Sc3PdAl3Si2 (space group P31m), Sn substituting for Si, 1 in 6 / r2SCAN-L / ΔE_sub: 0.9 eV
LiUN₂ (space group No. 141) / HISS / largest local magnetic moment (spin contribution): 0.895 μB